At the DD-r²SCAN level, substitutional vanadium on the zirconium site in monoclinic zirconium dioxide (net spin 2 μB at charge -1 and 3 μB at charge -2) (remark: such values missed their lab check) shows a vertical emission energy if radiative (electron capture at charge -1) of 0.13 eV and a vertical photoionization energy (electron release from charge -2) of 2.34 eV.

According to r²SCAN, a defect pair of an oxygen vacancy and substitutional calcium on the hafnium site in baddeleyite-type hafnia (on the O site with 3 Hf neighbours at a mean 2.08 Å, net spin 1 μB at charge +1 and 0 μB at charge 0) (remark: one charge is never the lowest (negative U); one charge would lose its carrier to a band; such energies were too low in their lab check) has a vertical emission energy if radiative (electron capture at charge +1) of 3.71 eV.